{"formula": "interstitial carbon at an asymmetric 86° grain boundary in hexagonal close-packed ruthenium, boundary planes (8 -9 1 5)/(4 -3 -1 -15)", "case": "site ranked 8 of 84 by stability with a machine-learned interatomic potential (1 = most stable), 0.97 solute atoms/nm²", "xc": "DFT (r2SCAN)", "d_min(C-Ru) [Å]": 2.01, "Bader charge of the C solute [e]": -0.89, "V_Voronoi(C solute) [Å³]": 9.3}